Q: What does DFT-LDA give for Heusler Co2MnGe (+3% biaxial strain in the (001) plane)?
A: The DOS within ~0.2 eV of EF is 0.427 states/eV per atom, the mean carrier speed at the Fermi energy is 3.970 10⁵ m/s, the spin polarisation of the electronic states near the Fermi level is 49.11 %, the max. atomic spin moment ms is 2.939 μB, the MCA energy (positive for easy-axis anisotropy) is -0.030 meV atom⁻¹ and the MAE per unit volume (positive for easy-axis anisotropy) is -0.430 MJ/m³.
Experimentally, unstrained Co2MnGe (Fm-3m) has an ordered moment of 3.61 μB (for Mn, spin moment, neutron scattering).

Task: estimate the DFT-LDA result for CO (carbon monoxide) (F-43m).
Answer: DOS within ~0.2 eV of EF 0.325 states/eV per atom, mean carrier speed at the Fermi energy 4.891 10⁵ m/s and energy per atom referenced to the P213 structure 2144 meV atom⁻¹

Q: What does OFR2 give for Mn6IrCo (P4/mmm) (remark: doubtful: it includes the strain energy of another functional's geometry)?
A: The E_form is 0.03 eV atom⁻¹.

Task: estimate the OFR2 result for Fe3B (triiron boride) (I-42m).
Answer: net magnetization 1.43 Bohr magnetons per atom

Q: What does r²SCAN give for MoTaN2 (P-6m2)?
A: The DOS within ~0.2 eV of EF is 0.461 states/eV per atom, the mean carrier speed at the Fermi energy is 4.683 10⁵ m/s, the polycrystalline shear modulus in the Voigt-Reuss-Hill approximation is 197.7 GPa, the Hill Young's modulus EH is 500.9 GPa, the C11 is 632.5 GPa and the C12 is 178.0 GPa.

Q: What does HSE03 give for CdLi2SiSe3Te (Cm)?
A: The electron effective mass m* is 0.20 m_0.

Task: estimate the SevenNet-l3i5 (machine-learned potential) result for Ba2SrY3Ag3Sn3 (Imm2) (-2% biaxial strain in the (100) plane).
Answer: strain energy per atom 3.462 meV atom⁻¹ and average in-plane normal stress (+ tensile, − compressive) -1.089 GPa

Q: What does r²SCAN give for V2S5 (divanadium pentasulfide) (Pmmn) (remark: doubtful: it includes the strain energy of another functional's geometry)?
A: The E_form is -0.63 eV atom⁻¹.

Q: What does HSE give for In6P3AsSb2 (P3m1) (remark: doubtful: it includes the strain energy of another functional's geometry)?
A: The E_form is -0.25 eV atom⁻¹.

Task: estimate the HSE result for Sn2Ti (Fddd).
Answer: DOS within ~0.4 eV of EF 0.472 states/eV per atom

Task: estimate the GGA-PBEsol result for Nb7Ge (I4/mmm).
Answer: mean atomic volume 17.2 A^3/atom

Task: estimate the rMS-RPBEl result for InFeGaF6 (C2).
Answer: max. atomic spin moment ms 3.713 μB

Q: What does WC give for Bi2Al2Au5Co (P3m1) (on the lattice of CoAu5In2Bi2) (remark: doubtful)?
A: The DOS within ~0.2 eV of EF is 0.476 states/eV per atom.

Q: What does GGA-PBEsol give for Au2Pb (Fd-3m) (-1.5% biaxial strain in the (001) plane, other dimensions held)?
A: The theoretical band gap is 0.00 eV.
As measured, unstrained Au2Pb (Fd-3m) has a band gap of 0 eV (a metal, no gap).

Task: estimate the DD-r2SCANH result for RaO (radium oxide) (P63/mmc).
Answer: theoretical band gap 4.04 eV

Task: estimate the HSE result for Nb2NiAl3 (R-3m).
Answer: lowest zone-center optical phonon frequency (negative if imaginary) 134.1 cm⁻¹